Calculated properties

ZrHfPbBaO<sub>6</sub> (space group Pmmm) by MACE-MPA-0+D3(BJ) (machine-learned potential) (remark: doubtful: the cell and its end members may not have kept one structure) => mixing energy relative to BaPbHf<sub>2</sub>O<sub>6</sub> and BaPbZr<sub>2</sub>O<sub>6</sub> in the P4/mmm structure 0.705 meV per atom